Simulation summary

Within RPBE//rev-vdW-DF2, the OH(ads) layer on NiSi(010) (Ni/Si-term., b < a < c) (1.16 nm² of surface per periodic cell) (remark: not checked against measurements; at best metastable in rev-vdW-DF2; lies above a mixture of thinner and denser layers in rev-vdW-DF2) is found to have an E_form per adsorbate (mean, 7.8 nm⁻², reference states H₂O(g), H₂(g)) of -0.80 eV.
an adlayer of Me-amd on Al-terminated θ-CuAl2(001) (1.83 nm² cell, Me-amd: N,N'-dimethylacetamidinate) was studied in rev-vdW-DF2 (remark: not checked against measurements), where its adlayer formation energy per adsorbate at 0.5 nm⁻², from CH₄(g), NH₃(g) and H₂(g) equals 2.38 eV, its adlayer formation energy per adsorbate at 1.1 nm⁻², from CH₄(g), NH₃(g) and H₂(g) equals 2.39 eV, its adlayer formation energy per adsorbate at 1.6 nm⁻², from CH₄(g), NH₃(g) and H₂(g) equals 2.42 eV, its adlayer formation energy per adsorbate at 2.2 nm⁻², from CH₄(g), NH₃(g) and H₂(g) equals 2.50 eV, its adlayer formation energy per adsorbate at 2.7 nm⁻², from CH₄(g), NH₃(g) and H₂(g) equals 2.58 eV and its adlayer formation energy per adsorbate at 3.3 nm⁻², from CH₄(g), NH₃(g) and H₂(g) equals 2.80 eV.
an adlayer of TiCp on Si-terminated TiSi(210) (axes b < c < a) (1.95 nm² cell) was studied in r2SCAN+rVV10//rev-vdW-DF2 (remark: not checked against measurements; may include the slab's own magnetism), where its E_form per adsorbate (mean, 3.1 nm⁻², reference states Ti(s), CH₄(g), H₂(g)) equals 4.71 eV.
Within optB88-vdW//rev-vdW-DF2, the C49-TiSi₂(021) slab (bulk axes a < c < b) with a layer of N adatoms on its Si-terminated surface (1.36 nm² of surface per periodic cell) (remark: not checked against measurements; the surface itself rearranges; at best metastable in rev-vdW-DF2; may be far too high, as forms that rebuild the surface were set aside) is found to have an average formation energy per adsorbate at a coverage of 16.2 nm⁻², relative to gas-phase N₂ of -1.00 eV.
atomic P adlayer on Ni(111) (0.85 nm² of surface per periodic cell) was studied in optB88-vdW//rev-vdW-DF2 (remark: not checked against measurements), where its E_form per adsorbate (mean, 1.2 nm⁻², reference states PH₃(g), H₂(g)) equals -1.59 eV, its E_form per adsorbate (mean, 4.7 nm⁻², reference states PH₃(g), H₂(g)) equals -1.57 eV, its E_form per adsorbate (mean, 7.1 nm⁻², reference states PH₃(g), H₂(g)) equals -1.46 eV, its E_form per adsorbate (mean, 9.4 nm⁻², reference states PH₃(g), H₂(g)) equals -1.31 eV, its E_form per adsorbate (mean, 11.8 nm⁻², reference states PH₃(g), H₂(g)) equals -1.17 eV and its E_form per adsorbate (mean, 14.2 nm⁻², reference states PH₃(g), H₂(g)) equals -0.99 eV.
Br-adatom-covered ε-TaN(10-11) (N-terminated) (1.12 nm² of surface per periodic cell) was studied in RPBE//rev-vdW-DF2 (remark: not checked against measurements), where its average formation energy per adsorbate at a coverage of 7.1 nm⁻², relative to gas-phase Br₂ equals -1.82 eV and its average formation energy per adsorbate at a coverage of 8.0 nm⁻², relative to gas-phase Br₂ equals -1.55 eV.
CH₃C/Al₃Sc(111), Al/Sc-terminated surface (1.16 nm² of surface per periodic cell) was studied in optB88-vdW//rev-vdW-DF2 (remark: not checked against measurements; the surface itself rearranges), where its E_form per adsorbate (mean, 5.2 nm⁻², reference states CH₄(g), H₂(g)) equals 1.83 eV, its E_form per adsorbate (mean, 6.0 nm⁻², reference states CH₄(g), H₂(g)) equals 1.83 eV, its E_form per adsorbate (mean, 8.6 nm⁻², reference states CH₄(g), H₂(g)) equals 2.05 eV and its E_form per adsorbate (mean, 9.5 nm⁻², reference states CH₄(g), H₂(g)) equals 2.10 eV.
an adlayer of MoCp on Mo/Si-terminated tetragonal MoSi2(110) (1.25 nm² of surface per periodic cell) was studied in RPBE//rev-vdW-DF2 (remark: not checked against measurements), where its E_form per adsorbate (mean, 0.8 nm⁻², reference states Mo(s), CH₄(g), H₂(g)) equals 6.19 eV, its E_form per adsorbate (mean, 2.4 nm⁻², reference states Mo(s), CH₄(g), H₂(g)) equals 6.15 eV, its E_form per adsorbate (mean, 4.8 nm⁻², reference states Mo(s), CH₄(g), H₂(g)) equals 7.52 eV and its E_form per adsorbate (mean, 5.6 nm⁻², reference states Mo(s), CH₄(g), H₂(g)) equals 7.99 eV.
Within r2SCAN+rVV10//rev-vdW-DF2, an adlayer of N(CH3)2 on Al/Ni-terminated NiAl(110) (0.94 nm² cell) (remark: not checked against measurements; the surface itself rearranges; at best metastable in rev-vdW-DF2) is found to have an adlayer formation energy per adsorbate at 6.4 nm⁻², from CH₄(g), NH₃(g) and H₂(g) of 2.42 eV.
atomic P adlayer on Rh(211) (1.07 nm² of surface per periodic cell) was studied in RPBE//rev-vdW-DF2 (remark: the surface itself rearranges; at best metastable in rev-vdW-DF2; may be far too high, as forms that rebuild the surface were set aside), where its E_form per adsorbate (mean, 20.6 nm⁻², reference states PH₃(g), H₂(g)) equals -0.43 eV.
Within RPBE//rev-vdW-DF2, the Si-terminated ZrSi₂(021) surface with an adsorbed layer of atomic hydrogen (lattice constants c < a < b) (0.92 nm² of surface per periodic cell) (remark: not checked against measurements) is found to have an average formation energy per adsorbate at a coverage of 1.1 nm⁻², relative to gas-phase H₂ of -0.43 eV, an average formation energy per adsorbate at a coverage of 4.4 nm⁻², relative to gas-phase H₂ of -0.28 eV, an average formation energy per adsorbate at a coverage of 6.6 nm⁻², relative to gas-phase H₂ of -0.17 eV, an average formation energy per adsorbate at a coverage of 8.7 nm⁻², relative to gas-phase H₂ of -0.11 eV, an average formation energy per adsorbate at a coverage of 13.1 nm⁻², relative to gas-phase H₂ of -0.08 eV and an average formation energy per adsorbate at a coverage of 17.5 nm⁻², relative to gas-phase H₂ of -0.02 eV.
NH₂/TiN(100), N/Ti-terminated surface (1.07 nm² of surface per periodic cell) was studied in optB88-vdW//rev-vdW-DF2 (remark: not checked against measurements; the surface itself rearranges; at best metastable in rev-vdW-DF2; a forced packing, past saturation), where its E_form per adsorbate (mean, 13.0 nm⁻², reference states NH₃(g), H₂(g)) equals 0.06 eV.